Computed values

When YRh3B2 in P6/mmm is calculated with r²SCAN, the G-modulus is 113 GPa and the elastic modulus is 291 GPa.

We ran r2SCAN+U on trirutile Cr₂MoO₆ and found that its G-modulus is 109.3 GPa and its elastic modulus is 282 GPa.

We ran r²SCAN on Nb1 Ni2 in Fd3̄m and found that its G-modulus is 116.7 GPa and its elastic modulus is 298 GPa.

When CrCoBe4 in F-43m is calculated with r²SCAN, the G-modulus is 153 GPa and the elastic modulus is 349 GPa.